With r²SCAN, we obtain for mode I cleavage on (010) in titanium monosilicide [Pnma] (FeB-type, b < c < a, cut at an interlayer spacing of 1.82 Å, Ti+Si termination on each side) a rigid separation energy (at a rigid opening of 0.15 Å) of 0.137 J/m², a rigid separation energy (at a rigid opening of 0.3 Å) of 0.480 J/m², a rigid separation energy (at a rigid opening of 0.45 Å) of 0.937 J/m², a rigid separation energy (at a rigid opening of 0.6 Å) of 1.439 J/m², a rigid separation energy (at a rigid opening of 0.8 Å) of 2.091 J/m² and a rigid separation energy (at a rigid opening of 1.05 Å) of 2.767 J/m².
With r2SCAN+rVV10, we obtain for polar orthorhombic (Pca21) HfO2 with Y on 12.5% of the cation sites and compensating vacancies on 3.12% of the O sites ((001) film, εxx = εyy = 0%, single SQS cell (Hf28Y4O62), lowest unconstrained switching pathway found, 32 f.u. switched) (remark: not checked against measurements; its saddle is one of uniform reversal) a switching barrier of 37.6 meV per formula unit.
With r²SCAN, we obtain for Ag on Ce's site in cubic CeO2 a Bader charge of the Ag atom (defect charge +4) of 1.26 e, a Bader charge of the Ag atom (defect charge -1) of 1.20 e, a Bader charge of the Ag atom (defect charge -2) of 1.03 e and a Bader charge of the Ag atom (defect charge -3) of 0.75 e.
With LC-ωPBE-D3(BJ)/SMD//B3LYP-D4, we obtain for the aqueous cleavage of the Si-N bond of the silicon oxynitride cluster model Si(OSiH3)2(NH2)-NHSiH3 by F⁻ with NH4⁺ (associative mechanism, 3 additional explicit waters, preformed etchant complex at 1 mol/L) (remark: this method missed its lab check) a Gibbs energy of the product complex relative to the separated reactants (25 °C) of -21.5 kJ/mol.
Calculations on TiCp2 adsorbed on Si/Ti-terminated Ti5Si3(0001) with rev-vdW-DF2 (remark: the program warned about an electronic state) yield a shortest bond from adsorbate Ti to surface Si of 2.50 Å, a shortest bond from adsorbate Ti to surface Ti of 2.70 Å, a shortest bond from adsorbate C to surface Ti of 2.22 Å, a longest Ti-C bond length within the adsorbate of 2.60 Å and a longest C-C bond length within the adsorbate of 1.54 Å.
Calculations on a Zn–Si defect pair (Zn_Al–Si_Al) in w-aluminum nitride (charge +1, spin 1/2, about C1 symmetry, nucleus: N with 3 Al at 1.85 to 1.89 Å and 1 Zn at 1.95 Å, 3.28 Å from the atom with the most spin) with r2SCAN on HSE06 geometries yield a quadrupole coupling eQVzz/h of ¹⁴N of 1.20 MHz and a net spin on the atom (in its Voronoi cell) of 0.078 electrons.
With HISS, we obtain for an O vacancy near the interface of amorphous La2O3 on amorphous HfO2 (4.5 Å into the amorphous La2O3 from interface 2, at a site bonded to 4 La, Fermi level at the VBM of amorphous La2O3, against O2 molecules) (remark: one site in one model; not converged with the cell's size; a lower structure may be missing; not checked against measurements) a formation energy (charge +2) of -1.39 eV.
Calculations on the surface reaction BH3* → BH2* + H* over Ir(111) in the presence of 1.9 adsorbed acac groups per nm² (1.61 nm² cell, acac: acetylacetonate) with harmonic transition-state theory on optB88-vdW//rev-vdW-DF2 (remark: the same calculation in rev-vdW-DF2 missed its lab check on clean surfaces' barriers; any barrier to entering the layer is left out; the saddle is mainly another motion than the bond's breaking; further bonds break past the saddle) yield a log10 of the reaction probability per collision from the gas (300 °C, if the layer doesn't block it) of 0.0.
Calculations on gaseous Mo(N(CH3)2)Br3 with ωB97M-V//ωB97X-D3(BJ) (remark: the singlet is spin-contaminated, so the true gap may be twice this) yield an energy of the singlet relative to the triplet of 29.8 kJ/mol.
With r²SCAN, we obtain for a Ga atom (with a share of the trapped electrons; neighbours O at 1.87, 1.94 and 1.99 Å; nearest metal Ga at 2.57 Å; 1.54 Å from the defect) at an O vacancy (charge 0; the missing O was bonded to 1 In and 2 Ga; nearest metals Ga at 1.4 Å, Ga at 1.5 Å, In at 3.3 Å, In at 3.4 Å and Ga at 3.5 Å) in amorphous In-Ga-Zn oxide (In:Ga:Zn = 1:2:1) (remark: a learned potential made the glass; includes a lasting rearrangement of the glass) a gain of s electrons in the atom's sphere (relative to the same atom without the defect) of 0.12.
With HISS, we obtain for interstitial H near the Si(111)/Si3N4 interface (1.3 Å into the amorphous Si3N4 from interface 2, bonded to 1 N at charge +1, bonded to 1 N at charge -1, Fermi level at the VBM of Si, against H2 molecules) (remark: one site in one model; not checked against measurements) a formation energy (charge +1) of -0.47 eV.
Calculations on an unsupported 8-cation-layer (011) slab cleaved from ferroelectric o-Hf0.5Zr0.5O2 (Pca21) (polar c axis, layer-by-layer Hf/Zr ordering, 4 adsorbed H2O per face per 37 Å² surface unit cell) with one-shot HSE06 on r2SCAN+rVV10 orbitals and geometries (remark: the same calculation in r2SCAN+rVV10 missed its lab check; includes the effect of the field from its faces' net charge; the bare film is only metastable) yield an energy change from the bare film (per H2O taken up, negative if favorable) of -1.077 eV.
With DLPNO-CCSD(T)/CBS//B3LYP-D4 plus ωB97M-V/SMD solvation, we obtain for the aqueous cleavage of the Si-Si bond of SiF3-SiH3 (a cluster model of silicon) by HF2⁻ with NH4⁺ (3 further explicit waters, etchant at 1 mol/L, its parts already together, associative path) (remark: this method missed its lab check; the change with temperature is unreliable) a log10 of the Eyring rate per bond in s⁻¹ (80 °C, 1 mol/L of preassociated etchant) of 2.0.
With ωB97X-D3(BJ), we obtain for the gas-phase reaction of the N,N'-dimethylacetamidinate complex Rh(Me-amd)(CO)2 with CH3SH to form Rh(CH3S)(CO)2 and N,N'-dimethylacetamidine (HMe-amd: N,N'-dimethylacetamidine, Me-amd: N,N'-dimethylacetamidinate) a reaction entropy at 298 K and 1 bar of 13.4 J/(mol K) and a zero-point contribution to the reaction enthalpy of 6.8 kJ/mol.
With HSE, we obtain for a Hf–Al defect pair (Hf_Si–Al_Si) in β-silicon nitride (charge 0, spin 1/2, about Cs symmetry, nucleus: Si with 4 N at 1.73 to 1.75 Å, 3.26 Å from the atom with the most spin, mean of 2 alike) a net spin on the atom (in its Voronoi cell) of -0.001 electrons, a net p spin on the atom (in its PAW sphere) of -0.001 electrons and a net d spin on the atom (in its PAW sphere) of 0.001 electrons.
Calculations on the Ga–N bond-breaking reaction of the GaN model cluster Ga(OH)2(H2O)-NHGa(OH)2(H2O) with AcOH in water (3 extra explicit H2O, [etchant] = 1 M, incoming ligand coordinates to the metal first) with ωB97M-V/SMD//B3LYP-D4 (remark: this method missed its lab check; the metal has fewer neighbors than in many solids, so may react far more easily than its film; the metal may hold too few waters; ωB97M-V's barriers on metals are below measured ones; forms with a further bridge, which can be much lower, were left out) yield a gas-phase electronic part of the Gibbs energy barrier at 25 °C of 52.0 kJ/mol, a continuum solvation part of the Gibbs energy barrier at 25 °C of -1.3 kJ/mol, a zero-point part of the Gibbs energy barrier at 25 °C of -2.8 kJ/mol, a thermal enthalpy part of the Gibbs energy barrier at 25 °C of -3.6 kJ/mol and an entropic (-TΔS) part of the Gibbs energy barrier at 25 °C of 10.1 kJ/mol.
With r²SCAN, we obtain for an O atom (bonded to 1 In and 2 Ga; 3.82 Å from the defect) at interstitial H (charge -1; as H on metal; nearest metals Ga at 1.6 Å, In at 2.0 Å, In at 3.3 Å, Ga at 3.4 Å and Ga at 3.5 Å) in amorphous indium gallium oxide with an atomic In:Ga ratio of 1:5 (remark: such values missed their lab check; a learned potential made the glass; usually not the lowest form at this charge) a quadrupole coupling C_Q of ¹⁷O of 4.65 MHz and a field-gradient asymmetry η of 0.71.
With LAK on r2SCAN geometries, we obtain for bulk InP (F-43m) in which 1.56% of the indium sites are occupied by carbon (impurity density 3.1×10²⁰ cm⁻³) (periodic neutral dopants, r2SCAN+rVV10 lattice of the undoped material, dopant site symmetry 3m, SOC not included) (remark: not checked against measurements; another form is close in energy, and other methods may prefer it) a shift of the valence band edge on doping (aligned at the host's cores) of 0.002 eV, a spectral weight kept by the valence band edge of 80 %, a share of the valence band edge on C of 0.8 % and a spin splitting of the valence band edge (minority minus majority) of 0.023 eV.
Calculations on vacancy-mediated migration of Fe in niobium trialuminide [I4/mmm] (Al-site species + V_Al pair, chemical-potential range cut off by elemental precipitation or spontaneous vacancies, stability against other compounds not imposed) with r²SCAN (remark: this method missed its lab check; diffusion in real samples may be far faster) yield an activation energy of diffusion with equilibrium vacancies (Nb-rich) of 3.10 eV and an activation energy of diffusion with equilibrium vacancies (Al-rich) of 3.74 eV.
Calculations on an H atom (of a hydroxyl; nearest O at 1.003 and 1.60 Å; its O has Ga at 1.93 Å (which has 4 O), Ga at 1.98 Å (5 O)) at interstitial H (charge +1; as a hydroxyl; nearest metals Ga at 2.3 Å, Ga at 2.4 Å, Ga at 2.7 Å, Ga at 3.0 Å and Ga at 3.0 Å) in amorphous mixed oxide of indium, gallium and zinc in the atomic proportions 1:4:1 with LAK on r2SCAN geometries (remark: such values missed their lab check, which had only other elements; a learned potential made the glass) yield a quadrupole coupling C_Q of ²H of 0.183 MHz and a field-gradient asymmetry η of 0.10.
Calculations on a Cu–Mg defect pair (Cu_i–Mg_Al) in α-alumina (charge -1, spin 1/2, about C3 symmetry, nucleus: O with 4 Al at 1.81 to 2.00 Å, 4.38 Å from the atom with the most spin, mean of 3 alike) with HSE (remark: this charge is never the stable one) yield an isotropic ¹⁷O hyperfine coupling a of -11.4 MHz, an axial ¹⁷O hyperfine coupling b (A∥ = a + 2b) of -0.64 MHz, a net spin on the atom (in its Voronoi cell) of 0.005 electrons, a net s spin on the atom (in its PAW sphere) of 0.001 electrons and a net p spin on the atom (in its PAW sphere) of 0.002 electrons.
With harmonic transition-state theory on rev-vdW-DF2, we obtain for the reaction HfHCp(NH)* → HfH(Cp)* + NH* on Hf/N-terminated HfN(100) (remark: this method missed its lab check on barriers) a log10 of the forward rate constant in s⁻¹ (200 °C) of -12.0, a log10 of the forward rate constant in s⁻¹ (300 °C) of -7.7, a log10 of the forward rate constant in s⁻¹ (400 °C) of -4.6 and a log10 of the backward rate constant in s⁻¹ (300 °C, per site at unit coverages) of 9.2.
With HSE, we obtain for Sn incorporated on the La sublattice (Sn_La) in hexagonal lanthanum oxide (total spin moment of 0 μB in the +1 charge state and 1 μB in the 0 charge state, with a metastable structure in the +1 charge state) (remark: one charge is never the lowest (negative U)) a transition level above valence band (+1/0) of 2.83 eV and a transition level below conduction band (+1/0) of 2.40 eV.
With r²SCAN, we obtain for Sn at the Σ11 (113)[1-10] symmetric tilt grain boundary in bcc Mo (substituting on the most compressed Mo site, one solute atom per 0.99 nm²) (remark: this method missed its lab check) a segregation energy from a substitutional site in bulk Mo (negative if bound) of -0.30 eV.